amorphous Ga2O3, O atom (bonded to 3 Ga; 3.05 Å from the defect) at an O vacancy holding two H (charge +2; as one H on metal and a hydroxyl; the missing O was bonded to 4 Ga; nearest metals Ga at 1.8 Å, Ga at 2.1 Å, Ga at 2.2 Å, Ga at 2.4 Å and Ga at 3.3 Å) by HSE06 on r2SCAN geometries (remark: such values missed their lab check; a learned potential made the glass) -> ¹⁷O quadrupole coupling C_Q (eQV_zz/h) 5.41 MHz
the reaction AlH2(dmap)* → AlH2* + dmap* on Al-terminated θ-CuAl2(001), dmap: 1-dimethylamino-2-propoxide by optB88-vdW//rev-vdW-DF2 (remark: the same calculation in rev-vdW-DF2 missed its lab check; DFT didn't follow the whole path) -> Ea from the adsorbed reactant 1.21 eV, apparent activation energy relative to the gas-phase reactant -1.08 eV
amorphous SiO2 with an areal fluorine density of 4.1 atoms/nm², etch step (*O)SiF3 + CF4(g) → *OCF3 + SiF4(g) (CF4 breaking the last Si-O back bond; once the site has reacted with 1 HF), initial coordination shell of the reacting Si: 3 F at 1.56, 1.57 and 1.57 Å plus 1 O at 1.61 Å, scissile bond 1.61 Å, supercell area 1.45 nm² by HSE06-D3(BJ)//r2SCAN+rVV10 with a ωB97M-V cluster correction (remark: r2SCAN+rVV10 missed its lab check on barriers; one patch of a glass that a learned potential made; one site of one small amorphous model; the surface is metastable, as it has a lower form) -> forward barrier from the adsorbed state 3.20 eV, E(TS) − E(separated reactants) 3.07 eV, reverse barrier from the adsorbed products 3.28 eV, effective activation energy Ea,eff (largest rise from any state to any subsequent state, desorption included) 3.20 eV
bare NiSi(010), in the setting Pnma, whose b is the shortest axis, S atom (bonded to 2 Si and Ni of the surface) of adsorbed atomic S, coverage 0.89 per nm² by RPBE ΔSCF on r2SCAN+rVV10 geometries (remark: not checked against measurements; the thin slab distorts; the surface is metastable, as it has a lower form; a bond of the surface opens) -> S 2p3/2 BE shift from S with 2 bonded H neighbors in H2S vapor (WF of the adsorbate-free surface added) -3.85 eV